BN (boron nitride) in P-6m2, two-dimensional structure, 1 layer by rVV10 => E_vac − E_VBM 5.85 eV
ordered MoS1.5Te0.5 in P3m1, Se substituting for Te (SeTe), 1 in 4 by SevenNet-l3i5+D3(BJ) (machine-learned potential) => energy of substitution -0.99 eV
AuSn2 (111) in Fm-3m, 3.9 Å film by LDA => DOS within ~0.2 eV of EF 0.573 states/eV per atom
NaLiMg2V2O8 in Amm2 by PBE => mean bond length at the Na site for 4-fold coordination 2.255 Å